DFT results

Task: estimate the HSE06 hybrid DFT result for hafnium zirconium oxide (HfZr3O8) (P1) (remark: doubtful: it includes the strain energy of another functional's geometry).
Answer: ΔE_mix vs. P21/c HfO2 and P21/c ZrO2 0.640 meV per atom